Computed values

At the r2SCAN+rVV10 level, the reaction Na-O + NH3 → Na-NH2 + H-O of one molecule with one Na-O bond in Na2Si2O5 glass (typical Na–O bond of 2.28 Å, with 5 O around the attacked Na and 1 Si plus 3 Na on the leaving O, at angles of 86°, 99° and 134° to the bond, reactant complex) (remark: a learned potential made the glass; other bonds change too) shows a Na–O distance for the scissile bond (attacked to departing atom) of 2.34 Å, a Na–N_mol distance at the attacked Na of 3.42 Å, an internuclear distance r from the transferred H to the N of the attacking molecule of 1.03 Å and a d(O_leaving–H_transferred) of 1.83 Å.